Simulation summary

In2AlF9 in P321 by r²SCAN => volume 15 Å³ per atom
antiperovskite Fe₃SnN by r²SCAN => density 8.32 g/cm³, cohesive energy 4.33 eV/atom, states at Fermi level 0.576 per eV per atom
CsCl-type MgRh in Pm-3m by GGA-PBEsol => resistivity at 300 K 5 μΩ cm
NaPbSb in P6₃mc by the learned potential PET-MAD, at its own relaxed structure and not DFT's => volume in a learned potential, at its own relaxed structure 32.31 Å³ per atom, formation energy in a learned potential, at its own relaxed structures -0.341 eV per atom, energy above rivals in a learned potential, at its own relaxed structures -43 meV per atom
Sr₂SiP₄ in I4̄2d by r²SCAN => hole mass in the heaviest direction 2.675 mₑ, holes' distance to the next band at their edge 0.58 eV, complexity factor of the electrons 5.0
CsCl-type TlI by r²SCAN+rVV10 => lowest optical vibration 35 cm⁻¹, highest vibration at Γ, with the longitudinal shift 88 cm⁻¹
Sn₂SCl₂ in Pnma by r²SCAN => calculated band gap 2.3 eV
Ba₃PbS₄ in Pm3̄m by r²SCAN+rVV10 => net magnetic moment 0.0 μB per atom
K₄Cu₂Te₅ in Imm2, compare: mixture by PBEsol against the same mixture => energy in PBEsol above the mixture of its competing phases 17 meV per atom
ScMg4Rh6P6 in Im-3m by r²SCAN => formation energy -0.9 eV per atom
ThCuPO in P4/nmm by r²SCAN => spin polarisation of the current, negative for the minority spin 0.0 %, lowest plasma frequency of any direction 0.39 eV, highest plasma frequency of any direction 0.87 eV, resistivity times mean free path 295.3 10⁻¹⁶ Ω m², resistivity times mean free path, along the best axis 227.6 10⁻¹⁶ Ω m², resistivity times mean free path, along the worst axis 729.0 10⁻¹⁶ Ω m²
CsCuC₄O₄ in Cm by HSE06, on the structure from r²SCAN => electronic permittivity in HSE06 2.71